First-principles data

We ran HISS on Hf6W3Pd2Au (space group Cmmm) and found that its volume is 18.5 Å³ per atom.